formula	space group	functional	result
AgSbSiO5	Pnna	r2SCAN + SOC	valence spin splitting 0.00 meV; valence spin splitting coefficient α 0.00 eV Å; conduction spin splitting 0.00 meV; conduction spin splitting coefficient α 0.00 eV Å
KCd(OCN)3	Pnma	r2SCAN + SOC	valence spin splitting 0.00 meV; valence spin splitting coefficient α 0.00 eV Å; conduction spin splitting 0.00 meV; conduction spin splitting coefficient α 0.00 eV Å
CsAs	P-62m	r2SCAN + SOC	valence spin splitting 0.00 meV; conduction spin splitting 2 meV
Ag2CdSiO4	I-4	r2SCAN + SOC	valence spin splitting 0.00 meV; conduction spin splitting 0.00 meV; conduction spin splitting coefficient α 0.06 eV Å
GeAs2O7	P-1	r2SCAN + SOC	valence spin splitting 0.00 meV; valence spin splitting coefficient α 0.00 eV Å; conduction spin splitting 0.00 meV; conduction spin splitting coefficient α 0.00 eV Å
NaTl3Mo2O8	P-3m1	r2SCAN + SOC	valence spin splitting 0.00 meV; valence spin splitting coefficient α 0.00 eV Å; conduction spin splitting 0.00 meV; conduction spin splitting coefficient α 0.00 eV Å
Tl2CaThSe4	P2/m	r2SCAN + SOC	valence spin splitting 0.00 meV; valence spin splitting coefficient α 0.00 eV Å; conduction spin splitting 0.00 meV; conduction spin splitting coefficient α 0.00 eV Å
C15H15ClO6	P2_1	r2SCAN + SOC	valence spin splitting 0.00 meV; conduction spin splitting 0.00 meV